Computed values

clean (110) surface of tungsten, reaction MoCl5 → MoCl4* + Cl* at a full inhibitor layer of acetylacetone (enol) (bound by Hacac → C5H7O2* + ½ H2; 2.7 per nm²), 1.48 nm² supercell / r2SCAN+rVV10 (remark: an unconfirmed saddle; other bonds change too; the inhibitors move aside, over an unknown barrier) / Bader charge of the reacting Mo atom at the transition state 1.46 e / Bader charge of the reacting Cl atom at the transition state -0.62 e
bare Mo(110), reaction Ru(tmm)(CO)3 → C7H5O3Ru* + H* (by C-H scission; Ru(tmm)(CO)3 = tricarbonyl(trimethylenemethane)ruthenium) at a full inhibitor layer of butanal (bound by butanal → C4H7O* + ½ H2; 5.9 per nm²), 1.54 nm² cell / r2SCAN+rVV10 (remark: an unconfirmed saddle; the inhibitors move aside, over an unknown barrier) / Bader charge of the reacting Mo atom at the transition state 0.33 e / Bader charge of the reacting C atom at the transition state -0.40 e / Bader charge of the reacting H atom at the transition state -0.16 e
uncovered Cu(111) surface, reaction MoCl3* → MoCl2* + Cl* (further dissociation; following MoCl5 → MoCl4* + Cl* and then MoCl4* → MoCl3* + Cl*; the grafted Mo is bonded to four Cu of the surface), 0.88 nm² surface cell / r2SCAN+rVV10 / Bader charge of the reacting Mo atom at the transition state 1.01 e / Bader charge of the reacting Cl atom at the transition state -0.56 e
clean (111) surface of platinum, reaction MoCl5 → MoCl4* + Cl* at a full inhibitor layer of acetic acid (bound by AcOH → C2H3O2* + ½ H2; 7.2 per nm²), 1.67 nm² supercell / r2SCAN+rVV10 (remark: a surface atom is drawn up, over an unknown barrier; an inhibitor lifts off the surface, over an unknown barrier; an unconfirmed saddle; includes a rearrangement of the surface; the inhibitors move aside, over an unknown barrier) / Bader charge of the reacting Mo atom at the transition state 1.98 e / Bader charge of the reacting Cl atom at the transition state -0.41 e
bare (010) surface of α-MoO<sub>3</sub>, ligand transfer O* + Htfac → O-H* + tfac* (tfac = trifluoroacetylacetonate), which hands tfac to a top Mo atom (originally bonded to 6 O), 1.29 nm² surface cell / r2SCAN+rVV10 (remark: the slab may be too thin) / Bader charge of the reacting Mo atom at the transition state 2.80 e / Bader charge of the reacting H atom at the transition state 0.64 e
low-cristobalite SiO<sub>2</sub>(101) with 4.9 single silanol groups per square nanometre, reaction O-MoOCl3* + H2S → O-MoOCl2(SH)* + HCl (co-reactant's ligand exchange; following O-H* + MoOCl4 → O-MoOCl3* + HCl; the grafted Mo is bonded to one O of the surface), 1.63 nm² surface cell / r2SCAN+rVV10 / Bader charge of the reacting Mo atom at the transition state 2.48 e / Bader charge of the reacting Cl atom at the transition state -0.58 e / Bader charge of the reacting S atom at the transition state -0.25 e / Bader charge of the reacting H atom at the transition state 0.33 e
clean (0001) surface of ruthenium, reaction Mo(NtBu)2(NMe2)2 → Mo(NtBu)2(NMe2)* + NMe2* (Mo(NtBu)2(NMe2)2 = bis(tert-butylimido)bis(dimethylamido)molybdenum), 1.57 nm² supercell / r2SCAN+rVV10 (remark: the saddle covers only part of the step; the saddle may be that of another motion) / Bader charge of the reacting Mo atom at the transition state 1.71 e / Bader charge of the reacting N atom at the transition state -1.06 e
a-HfO<sub>2</sub> with a surface OH coverage of 6.7 per nm², reaction O-H* + MoF6 → O-MoF5* + HF (with that O pulled off the surface), 1.19 nm² supercell / r2SCAN+rVV10 (remark: one patch of a glass that a learned potential made; other bonds change too) / Bader charge of the reacting Mo atom at the transition state 3.07 e / Bader charge of the reacting F atom at the transition state -0.78 e
β-Si<sub>3</sub>N<sub>4</sub>(0001) with mixed NH<sub>2</sub> (6.0 per nm²) and NH (6.0 per nm²) termination, reaction N-MoF5* + N2H4 → N-MoF4(NHNH2)* + HF (co-reactant's ligand exchange; following N-H* + MoF6 → N-MoF5* + HF; the grafted Mo is bonded to one N of the surface; one surface proton has also moved), 1.50 nm² surface cell / r2SCAN+rVV10 (remark: the saddle covers only a later part of the step) / Bader charge of the reacting Mo atom at the transition state 2.78 e / Bader charge of the reacting F atom at the transition state -0.79 e / Bader charge of the reacting N atom at the transition state -0.78 e / Bader charge of the reacting H atom at the transition state 0.60 e
hexagonal La<sub>2</sub>O<sub>3</sub>(0001) hydroxylated to 10.0 OH/nm², reaction O-H* + MoO2Cl2 → O-MoO2Cl* + HCl (first ligand exchange), 1.20 nm² surface cell / r2SCAN+rVV10 (remark: the saddle covers only a later part of the step; the saddle may be that of another motion) / Bader charge of the reacting Mo atom at the transition state 2.56 e / Bader charge of the reacting Cl atom at the transition state -0.34 e
amorphous TiO2 with 4.1 OH per nm², carrying the product of O-H* + MoOF4 → O-MoOF3* + HF, reaction MoOF3* + H2 → MoHF3(OH)*, 1.46 nm² cell / r2SCAN+rVV10 (remark: one patch of a glass that a learned potential made; the reference surface relaxed to a lower form) / Bader charge of the reacting Mo atom at the transition state 2.86 e / Bader charge of the reacting O atom at the transition state -0.90 e
clean (0001) surface of cobalt, reaction MoOCl4 → MoCl4* + O*, 0.84 nm² supercell / r2SCAN+rVV10 (remark: other bonds change too) / Bader charge of the reacting Mo atom at the transition state 1.45 e / Bader charge of the reacting O atom at the transition state -1.05 e